Compound; Space group; Case; Theory; Remark; Result
N on Si's site near the interface of pseudomorphic Si0.5Ge0.5 on Si(001); -; distance from interface 1 into the Si: 3.1 Å; r²SCAN; "one site in one model; shallow levels aren't counted"; "thermodynamically stable charge state for E_F at the Si0.5Ge0.5 valence band maximum 0.00 e; favored charge state under n-type-limit conditions, E_F = E_C of Si0.5Ge0.5 -1 e"
TiAl; P4/mmm; L10 structure, under a constant hydrostatic tension of 2 GPa, in tension along [001], other stresses relaxed, stress and strain counted from the hydrostatic state; r²SCAN; past the first instability in r2SCAN; "strain enthalpy at 5% tensile strain 16.1 meV/atom; strain enthalpy at 7.5% tensile strain 35.6 meV/atom; strain enthalpy at 10% tensile strain 61.5 meV/atom; strain enthalpy at 12.5% tensile strain 93.2 meV/atom; strain enthalpy at 15% tensile strain 130.8 meV/atom; strain enthalpy at 17.5% tensile strain 174.4 meV/atom"
alpha-calcium difluoride; -; H interstitial defect (H(i)), charge -1, Oh symmetry, atom: the defect's H, with 8 F and 4 Ca as neighbours; r²SCAN; -; "highest single-atom vibrational wavenumber with all other atoms frozen 945 1/cm; Einstein-oscillator wavenumber ν̃_E for one atom vibrating along its second-stiffest axis in an otherwise rigid lattice 934 1/cm; Einstein-oscillator wavenumber ν̃_E for one atom vibrating along its axis of smallest force constant in an otherwise rigid lattice 930 1/cm"
monoclinic HfO2; P21/c; Te on O's site, charge -1, spin 1/2, on the O site with 3 Hf at a mean 2.08 Å, about C1 symmetry, nucleus: Hf with 7 O at 2.04 to 2.28 Å, 3.03 Å from the atom with the most spin; r²SCAN on HSE06 geometries; "hardly checked against measurements for such a metal; the orbital term is left out, and may be large; the isotropic part lacks core polarization"; "isotropic hyperfine coupling constant of ¹⁷⁷Hf -27.8 MHz; ¹⁷⁷Hf dipolar HFC A_dip (A∥ = A_iso + 2A_dip) 5.42 MHz"
reaction SiH2Cl2* → SiHCl2* + H* on Si-terminated CoSi2(111) precovered with 0.7 iPr-dad per nm²; -; 1.49 nm² cell, iPr-dad: 1,4-diisopropyl-1,4-diazabutadiene; r²SCAN+rVV10//rev-vdW-DF2; "the same calculation in rev-vdW-DF2 missed its lab check on clean surfaces' barriers; the saddle is mainly another motion than the bond's breaking"; "forward activation barrier from the adsorbed reactant 0.24 eV; E_TS − E(separately adsorbed products) 1.71 eV; transition-state energy relative to the gas-phase reactant -0.20 eV"
α-quartz silicon(IV) oxide; P3221; S-Sn pair (SO–SnSi), total spin moment of 1 μB in the +1 charge state and 0 μB in the 0 charge state; DD-r²SCAN; -; "trap level E_t − E_v (0/+) 2.96 eV; trap depth E_c − E_t (0/+) 7.62 eV"
8-formula-unit BaTiO3 perovskite supercell with 1 Nd substituted for Ba and 1 Al for Ti; -; one SQS supercell relaxed to zero stress, R3m symmetry; r²SCAN+rVV10; not checked against measurements; "average bond length at the Ba sites 2.814 Å; shortest Ba bond length 2.751 Å; effective coordination number (ECN) of barium 11.9; greatest distance of any Ba atom from its ideal site 0.07 Å; average bond length at the Nd sites 2.657 Å; shortest Nd bond length 2.498 Å"
non-crystalline In-Ga oxide of metal composition In:Ga = 1:2; -; O atom (bonded to 3 In and 1 Ga at 2.11 to 2.19 Å), pristine, quenched model 5; LAK on r²SCAN geometries; "such values missed their lab check; a learned potential made the glass"; oxygen-17 quadrupolar coupling C_Q 2.42 MHz
gaseous TaCl4(NSi2H6); -; name: tetrachloro(disilylamido)tantalum; binary-encounter-Bethe (BEB) theory on G0W0 levels//ωB97X-D3(BJ); not checked against measurements; "12 eV total electron ionisation (EI) cross-section 0.419 Å²; 15 eV total electron ionisation (EI) cross-section 3.95 Å²; 20 eV total electron ionisation (EI) cross-section 11.3 Å²; 30 eV total electron ionisation (EI) cross-section 20.7 Å²; 50 eV total electron ionisation (EI) cross-section 27.5 Å²; 70 eV total electron ionisation (EI) cross-section 28.5 Å²"
substitutional chlorine impurity (Cl_O) in amorphous InGaZnO4 prepared by melt quenching at 270 K/ps; -; on the oxygen site formerly bound to gallium at 1.83 Å, zinc at 2.02 Å and indium at 2.14 and 2.21 Å; HSE06 (relaxed in HSE06); "a learned potential made the glass; not checked against measurements; one site in one model"; Fermi level, counted upwards from the conduction band minimum, at which the ion takes two electrons and parts into a neutral O vacancy and a distant ion (charge +1) -0.35 eV
a-InGaZnO (In:Ga:Zn = 3:1:1); -; "In atom (bonded to 5 O; to 6 O without the defect; 2.48 Å from the defect) at an O vacancy with one H 2.9 Å away (charge -1; as H on metal; the missing O was bonded to 2 In, 1 Ga and 1 Zn; the metals nearest to the vacant site are In at 1.4 Å, Ga at 1.7 Å, In at 2.5 Å, Zn at 2.5 Å and In at 3.6 Å)"; HSE06 on r²SCAN geometries; "such values missed their lab check, which had only other elements; a learned potential made the glass; metals trap two of the electrons, and in HSE06 such forms are almost never as stable as charge +1"; nuclear quadrupole interaction constant C_Q(¹¹⁵In) -116 MHz
the reaction Ir(CH3C(O)CHC(CH2)O)(acac)* → Ir(acac)* + CH3C(O)CHC(CH2)O* on Si-terminated IrSi(011) (axes b < a < c); -; acac: acetylacetonate; harmonic transition-state theory on RPBE//rev-vdW-DF2; the barrier may be far too high, as the path may not begin at the reactant's lowest pose; "log₁₀ of the forward rate constant k_f (s⁻¹) at 200 °C 8.2; log₁₀ of the forward rate constant k_f (s⁻¹) at 300 °C 9.3; log₁₀ of the forward rate constant k_f (s⁻¹) at 400 °C 10.0; 300 °C reverse rate constant per site at unit coverages, log10(k/s⁻¹) 3.3"
Re diffusion along the bcc Mo Σ5[001](310) STGB; -; -; RPBE; the same calculation in r2SCAN missed its lab check; segregation energy relative to the most stable site in bulk Mo (negative = favourable) -0.17 eV
zinc-blende ZnSe; -; Li-H pair (Li(Zn)–H(i)), charge 0, atom: Li with 3 Se at 2.39 to 2.40 Å, part of the defect; r²SCAN; -; net Bader charge on Li in the ground state 0.84 e
SiO2/Si(001); -; Si dangling bond (backed by three Si, a centre of the Pb family) near the interface, 0.9 Å into the Si from interface 1, total charge 0, reaction: Si-F + H2O → Si-OH + HF; HSE06; "one path at one site in one model; the reactants have a lower arrangement; the products have a lower arrangement; not checked against measurements"; reaction energy ΔE_r (E_FS − E_IS) 0.02 eV
amorphous Ga-Zn oxide (Ga:Zn = 1:2); -; O atom (bonded to 2 Ga and 1 Zn at 1.86 to 1.96 Å) (the lower in coupling of 2 such), defect-free, quenched sample 5; LAK on r²SCAN geometries; "such values missed their lab check; a learned potential made the glass"; oxygen-17 quadrupolar coupling C_Q 4.49 MHz
cubic SrTiO3 (Pm-3m) with Ta on 6.25% of the Ti sites (1.0×10²¹ cm⁻³); -; periodic array of neutral dopants, at the undoped r2SCAN lattice, no spin-orbit coupling; r²SCAN; not checked against measurements; computed intrinsic band gap of the host material 2.279 eV
Rh(C2H4)2(acac) + HF → RhH(C2H4)2(acac)F (gas phase, oxidative addition); -; acac: acetylacetonate; transition-state theory with Eckart tunneling on PW6B95-D3(BJ)//ωB97X-D3(BJ); "the same calculation in ωB97M-V missed its lab check on rates; may be far slower at low pressure"; "log10 k at 100 °C (high-pressure limit, k in cm³ molecule⁻¹ s⁻¹) -35.2; log10 k at 200 °C (high-pressure limit, k in cm³ molecule⁻¹ s⁻¹) -30.5; log10 k at 300 °C (high-pressure limit, k in cm³ molecule⁻¹ s⁻¹) -27.4; log10 k at 400 °C (high-pressure limit, k in cm³ molecule⁻¹ s⁻¹) -25.1"
decomposition of Co(CO)4* to Co(CO)3* + CO* on C2H5-covered Al/Co-terminated CoAl(110) at 3.3 C2H5/nm²; -; slab cell with a surface area of 0.91 nm²; optB88-vdW//rev-vdW-DF2; "the same calculation in rev-vdW-DF2 missed its lab check on clean surfaces' barriers; it may split as it lands; the barrier may be too high, as the path starts above the reactants' lowest state"; forward activation barrier from the adsorbed reactant 0.83 eV
columbium; Im-3m; Cl interstitial defect (Cl(i)), HCl and H2 partial pressures of 1 bar each, compound formation neglected; r²SCAN; not checked against measurements; "log10 of the chlorine solubility (atoms per host atom) at 100 °C -27.1; log10 of the chlorine solubility (atoms per host atom) at 400 °C -17.2; log10 of the chlorine solubility (atoms per host atom) at 800 °C -12.5"
monoclinic ZrO2; P21/c; Cl on O's site next to Ta on Zr's site, charge 0, spin 1, on the O site with 3 Zr at a mean 2.09 Å, about C1 symmetry, nucleus: Cl with 1 Ta at 2.36 Å, 2 Zr at 2.44 to 2.61 Å and 3 O at 2.65 to 2.71 Å, part of the defect, 2.36 Å from the atom with the most spin; PBEsol on HSE06 geometries; "the isotropic part lacks core polarization; in a test radical the isotropic part was over 25% off the all-electron value"; "³⁵Cl isotropic hyperfine coupling constant -2.02 MHz; anisotropic HFCC b for ³⁵Cl (A∥ = a_iso + 2b) -0.80 MHz"
gaseous YCl2(NiPr2); -; name: dichloro(diisopropylamido)yttrium; ωB97M-V without VV10//ωB97X-D3(BJ); not checked against measurements; static isotropic electronic polarizability α_iso 22.0 Å^3
the second transition state in the aqueous cleavage of the Si-O bond of Si(OH)2F-OH by H3PO4 with H3O⁺; -; "3 further explicit waters, etchant at 1 mol/L, its parts already together, associative path; at this point: H transfer"; B3LYP-D4/C-PCM; -; "Si–O distance to the leaving group 1.662 Å; modulus of the imaginary frequency ω_i 520 1/cm"
[Sn(C2H4NO2)2(OH)2] species in an aqueous medium; -; "distorted octahedral, singlet, ligand bound by 2 amine N and 2 carboxyl O; ligand, in any protonation state: glycinate"; ωB97M-V/SMD//B3LYP-D4 with no outer waters; -; "Wiberg bond order, Sn–carboxyl O (minimum) 0.39; highest Sn–O(carboxyl) Wiberg bond order 0.40; ligand amine N–Sn Wiberg bond order 0.41; WBI_min(Sn–OH) 0.62; max. WBI(Sn–OH) 0.63"